Computed values

Task: estimate the PET-OMat-S (machine-learned potential) result for BaMoS3 (space group P63/mmc).
Answer: energy of formation -1.19 eV per atom

Task: estimate the PET-OMat-S (machine-learned potential) result for orthorhombic ordered In₀.₇₅Ga₀.₂₅P₀.₂₅Sb₀.₅As₀.₂₅ (space group Pmm2, orthorhombic) (-2% uniaxial strain along [001]).
Answer: volume 30.4 Å³ per atom

Q: What does DFT (LDA) give for Sc4AlInN6 (space group C2/m) (remark: doubtful: it includes the strain energy of another functional's geometry)?
A: The energy of formation is -1.80 eV per atom.

Q: What does DFT-PBE give for RuNbO4 (space group Cmmm) (+2% biaxial strain in the (001) plane, other dimensions held)?
A: The density of states within about 0.2 eV of the Fermi level is 0.711 states/eV per atom, the spin polarisation near the Fermi level is -43.08 %, the largest spin moment on one atom is 0.610 μB, the energy relative to the unstrained cell is 11.32 meV/atom and the mean in-plane stress, positive in tension is 7.588 GPa.